According to PBEsol, Sc4NiAu2Ga (R-3m) has a ΔH$_f$ of -0.69 eV per atom.
At the rev-vdW-DF2 level, RuNiCu$_9$Al (P3m1) (remark: doubtful: it includes the strain energy of another functional's geometry) shows a ΔH$_f$ of 0.07 eV per atom.